First-principles data

Task: estimate the BLYP result for hexagonal La1 Ni2 Ru3 [P6/mmm].
Answer: density of states within about 0.2 eV of the Fermi level 1.181 states/eV per atom

Q: What does r²SCAN give for monoclinic Pb1 Sn1 Te4 Zn2 [C2/m] (at the lattice parameters of CdSnZn$_{2}$Te$_{4}$)?
A: The mean distance to the nearest neighbour is 2.911 Å and the mean distance from the Pb site to its 6 nearest neighbours is 3.140 Å.

Task: estimate the WC result for trigonal Ba1 I1 Lu1 O6 [P312] (remark: doubtful).
Answer: hole mass (harmonic mean over directions) 5.478 m_e

Task: estimate the GGA-PBEsol result for Sc4RhPt2Pd [R-3m].
Answer: formation energy -1.1 eV per atom